BaSr2LaIn4 in I4/mmm | r2SCAN | density of states within about 0.4 eV of the Fermi energy: 0.574 states/eV per atom | excess enthalpy over a mechanical mixture of P4/mmm Sr3LaIn4 and P4/mmm Ba3LaIn4: 3.389 meV per atom